{"formula": "tetragonal YAu4(110) slab", "sg": "I4/m", "xc": "r2SCAN meta-GGA", "work function [eV]": 4.8}
{"formula": "Ca2BiI", "sg": "C2/c", "xc": "r2SCAN meta-GGA", "density [g/cm³]": 4.88, "energy above competing phases [meV/atom]": 8, "cohesive energy [eV/atom]": 3.30}